Computed values

| formula | space group | case | theory | remark | result |
|---|---|---|---|---|---|
| Sn$_2$CGe | P$\bar{6}$m2 | - | r²SCAN+rVV10 | doubtful | mean magnitude of the group velocity on the Fermi surface 4.875 10⁵ m/s |
| CaSn intermetallic | Cmcm | - | TPSS | doubtful | mean magnitude of the group velocity on the Fermi surface 3.981 10⁵ m/s |
| CaHoPd$_2$ intermetallic | Fm$\bar{3}$m | under biaxial strain of +3% in the (001) plane, other dimensions fixed | PBE | not the ground state | mean magnitude of the group velocity on the Fermi surface 0.375 10⁵ m/s; near-E$_F$ spin polarization -95.60 %; maximum atom-resolved spin moment 3.580 μ_B |
| silver | - | - | PBEsol+SOC | - | mean magnitude of the group velocity on the Fermi surface 13.96 10⁵ m/s |
| InBi | P63/mmc | - | revPBE | - | mean magnitude of the group velocity on the Fermi surface 7.656 10⁵ m/s; structural energy difference relative to the P4/nmm form 89.99 meV per atom |
| strontium bismuth silicide (SrBiSi$_2$) | P4/mmm | at a pressure of 0.5 GPa | PBE+SOC | doubtful | mean magnitude of the group velocity on the Fermi surface 5.223 10⁵ m/s |
| LiCo$_2$Sn intermetallic | Fm$\bar{3}$m | - | BLYP | - | mean magnitude of the group velocity on the Fermi surface 3.293 10⁵ m/s; G$_{Hill}$ 56.47 GPa; E$_{VRH}$ 144.7 GPa; C11 160.9 GPa; C12 84.54 GPa; C44 73.44 GPa |
| ZrN | P63/mmc | on the lattice of NbN | PBE | doubtful | mean magnitude of the group velocity on the Fermi surface 5.152 10⁵ m/s |
| TiVMnFe intermetallic | P4mm | at a pressure of 5 GPa | PBEsol | - | mean magnitude of the group velocity on the Fermi surface 3.594 10⁵ m/s |
| LiHg intermetallic | R$\bar{3}$m | - | r2SCAN | doubtful | mean magnitude of the group velocity on the Fermi surface 11.31 10⁵ m/s |
| CoMo intermetallic | Pm$\bar{3}$m | - | optB88-vdW | doubtful | mean magnitude of the group velocity on the Fermi surface 3.040 10⁵ m/s |
| β1-SiNi$_3$ | - | - | PBE | - | mean magnitude of the group velocity on the Fermi surface 1.678 10⁵ m/s |
| CsCl-type lithium auride | - | - | PBEsol | doubtful | mean magnitude of the group velocity on the Fermi surface 8.709 10⁵ m/s |
| manganese nickel phosphide (MnNiP$_2$) | P$\bar{3}$m1 | lattice fixed to that of MnNiAs$_2$ | PBE | doubtful | mean magnitude of the group velocity on the Fermi surface 4.551 10⁵ m/s |
| europium manganese oxide (EuMnO$_2$) | R$\bar{3}$m | (0001) plane strained biaxially by +2% | PBE | not the ground state | mean magnitude of the group velocity on the Fermi surface 1.202 10⁵ m/s; maximum atom-resolved spin moment 6.457 μ_B; total energy per atom referenced to zero strain 6.530 meV per atom; average in-plane normal stress (+ tensile, − compressive) 3.800 GPa |
| L12 lanthanum tristannide | Pm$\bar{3}$m | uniaxially strained by +0.75% along [001] | PBEsol | - | mean magnitude of the group velocity on the Fermi surface 6.159 10⁵ m/s; total energy per atom referenced to zero strain 0.297 meV per atom; axial stress under uniaxial loading (tensile positive) 0.440 GPa |